## 2H-molybdenum disulfide (space group P6<sub>3</sub>/mmc), C<sub>S</sub>-C<sub>S</sub> pair, 2H polytype, at the measured lattice, charge -1, D3h symmetry, local vibrational mode: the 2nd highest of 5, shared by the defect's C and C, 2-fold degenerate
r²SCAN results
harm. freq.: 699 cm^-1
harmonic vibrational frequency ω calculated with the smaller number of displacements used for comparing DFT functionals: 701 cm^-1
harmonic vibrational frequency with carbon-13 substituted for both of the defect's carbon-12 atoms: 675 cm^-1

## saturated AlN(10-10) with one Al–NH<sub>2</sub> bond per topmost Al and one N–H bond per topmost N, band of the wag of NH2 bonded to Al (the lower in wavenumber of 2 such; 2 modes per cell) at the reacting site before the step N-H* + N-Hf(NH2)3* → (N)2Hf(NH2)2* + NH3 (earlier: HfCl4 binds at N-H and loses Cl as HCl, then NH3 replaces the grafted group's Cl with NH2, releasing HCl (three times)), supercell cross-section 0.9 nm²
PBEsol results
remark: another conformer than in r2SCAN+rVV10
intensity-weighted centroid of the harmonic frequencies: 629 cm^-1

## Si(100)-(2×1), with one H on each dimer atom, band of the antisymmetric stretch of H bonded to two B (the lower in wavenumber of 2 such; one mode per cell) at the reacting site after the step Si-H* + B2H6 → Si-B2H5* + H2, 1.2 nm² cell
r2SCAN+rVV10 results
remark: the product may have lower forms
harm. freq.: 1626 cm^-1
harmonic band position after H → D exchange: 1187 cm^-1

## wurtzite GaN (space group P63mc), Al on Ga's site next to interstitial N, charge +2, C1 symmetry, local vibrational mode: the 3rd highest of 8
r²SCAN results
remark: may lie within the host's longitudinal optical band
harm. freq.: 774 cm^-1
harmonic frequency calculated in the 72-atom host supercell with one k-point: 783 cm^-1

## hydroxylated (101) face of α-cristobalite SiO<sub>2</sub> with 4.9 OH nm⁻² present as single silanols, band of the wag of CH2 bonded to C and O (the higher in wavenumber of 2 such; one mode per cell) at the reacting site after the step O-HfCl3* + glycol → O-HfCl2(OCH2CH2OH)* + HCl (earlier: HfCl4 binds at O-H and loses Cl as HCl), supercell cross-section 1.6 nm²
r2SCAN+rVV10 results
remark: such values missed their lab check in r2SCAN+rVV10; the product may have lower forms
harm. freq.: 1418 cm^-1
harmonic band position after H → D exchange: 1223 cm^-1

## amorphous InGaZnO4 with 6.9 OH per nm², band of the symmetric C-H stretch of CH3 bonded to Sn (2 modes per cell) at the reacting site after the step O-SnMe3* + H2O → O-SnMe2(OH)* + CH4 (earlier: SnMe4 binds at O-H and loses Me as CH4), 1.2 nm² cell
PBEsol results
remark: such values missed their lab check in r2SCAN+rVV10; one small patch, and a learned potential made the glass; another conformer than in r2SCAN+rVV10; the product may have lower forms
intensity-weighted centroid of the harmonic frequencies: 2932 cm^-1

## β-Si<sub>3</sub>N<sub>4</sub>(0001) covered with NH<sub>2</sub> (6.0 nm⁻²) and NH (6.0 nm⁻²), band of the C-C stretch of CH3 bonded to C (mixed with the rock of CH3 bonded to C; the higher in wavenumber of 2 such; 2 modes per cell) at the reacting site after the step N-H* + Hf(NEtMe)4 → N-Hf(NEtMe)3* + HNEtMe, supercell cross-section 1.5 nm²
PBEsol results
remark: such values missed their lab check in r2SCAN+rVV10; the product may have lower forms
intensity-weighted centroid of the harmonic frequencies: 1035 cm^-1

## O/Mo(110) (2×1), 0.5 ML in threefold hollow sites, band of the torsion of CH3 bonded to N (one mode per cell) at the reacting site after the step SiMe3(NMe2) → SiMe3* + NMe2*, supercell cross-section 1.1 nm²
rev-vdW-DF2 results
remark: such values missed their lab check in r2SCAN+rVV10; the product may have lower forms
harm. freq.: 318 cm^-1

## clean Ru(0001) surface, band of the symmetric C-H stretch of CH3 bonded to C (2 modes per cell) at the reacting site after the step SiH3(NiPr2) → SiH3* + NiPr2*, supercell cross-section 1.0 nm²
r2SCAN+rVV10 results
remark: such values missed their lab check in r2SCAN+rVV10; the product may have lower forms
intensity-weighted centroid of the harmonic frequencies: 3028 cm^-1
Morse-corrected vibrational frequency: 2900 cm^-1
harmonic band position after H → D exchange: 2176 cm^-1

## hydroxylated monoclinic HfO2(-111), with 2.3 terminal OH and 2.3 bridging OH per nm², band of the antisymmetric deformation of CH3 bonded to C (mixed with the scissor of CH2 bonded to two C; 2 modes per cell) at the reacting site after the step O-H* + Si(nPr)Cl3 → O-Si(nPr)Cl2* + HCl, 1.3 nm² cell
r2SCAN+rVV10 results
remark: such values missed their lab check in r2SCAN+rVV10; the product may have lower forms
intensity-weighted centroid of the harmonic frequencies: 1491 cm^-1
harmonic band position after H → D exchange: 1081 cm^-1

## 2H-WSe2 (space group P63/mmc), N on Se's site next to a vacancy of Se, 2H polytype, at the measured lattice, charge -1, C1 symmetry, local vibrational mode: the 2nd highest of 4
HSE06 results
remark: the ground state's spin is unsure
harm. freq.: 600 cm^-1

## tetragonal tin monoxide, F<sub>O</sub>-H<sub>i</sub> pair, charge 0, C2 but nearly C2v symmetry, local vibrational mode: the highest of 3
PBEsol at r2SCAN's lattice results
harm. freq.: 1375 cm^-1